Simulation summary

crystal  space group  functional  result
tetragonal Ru<sub>2</sub>MnSi  P4/mmm, tetragonal  r2SCAN  400–700 nm absorption cross section per volume of a sphere in water in the small-particle limit 9.5 μm²/μm³; 700–1350 nm absorption cross section per volume of a sphere in water in the small-particle limit 3.8 μm²/μm³
monoclinic Rb<sub>3</sub>HTe<sub>2</sub>O<sub>8</sub>  C2/m, monoclinic  r2SCAN  non-SOC r2SCAN band gap 3.34 eV